First-principles data

1. Heusler Fe₂MnSi, Ag incorporated on the Si sublattice (Ag(Si)), substituted fraction x = 1/8: DFT-PBEsol lattice constant a 5.550 Å, mean distance from the doped site to its 8 nearest neighbours 2.538 Å, change in volume per atom 1.631 %
2. PtRh₃ (No. 139), neutral vacancy on the Rh sublattice (V(Rh)) (site 2 of 2), simulation box of 32 atoms: DFT-PBEsol density of states within about 0.4 eV of the Fermi level 1.484 states/eV per atom
3. Fe2Ru3CoAl6 (Amm2): DFT-PBEsol formation energy -0.53 eV/atom
4. LiBiO3 (R3c), W substituting for Bi, 1 in 8: r²SCAN+rVV10 (remark: doubtful: it includes the strain energy of another functional's geometry) substitution energy -5.66 eV
5. NpSb2 (Cmce): SevenNet-l3i5 (machine-learned potential) volume 27.2 Å³/atom
6. Rb4TeSSe4 (Cm): DFT-PBEsol hole mass (harmonic mean over directions) 1.431 m_e, shear modulus (Hill average) 9.23 GPa, Young's modulus (Hill average) 23.27 GPa, highest zone-centre vibration of the computed cell 321.2 cm⁻¹, energy of mixing from Rb2TeSe2 and Rb2SSe2 in the Cmc21 structure 4.346 meV/atom, Poisson's ratio (Hill average) 0.260
7. ordered Hf₀.₅Ti₀.₅TaO₄ (No. 8), neutral vacancy on the O sublattice (V(O)) (site 7 of 8), simulation box of 36 atoms: DFT-HSE06 (remark: doubtful: the average over energy may be far from the value at the Fermi level itself, and can even change the other way) density of states within about 0.4 eV of the Fermi level 0.111 states/eV per atom
8. PtIrTe₆ (No. 148), Fe incorporated on the Ir sublattice (Fe(Ir)), substituted fraction x = 1/4: optB88-vdW density of states within about 0.4 eV of the Fermi level 0.452 states/eV per atom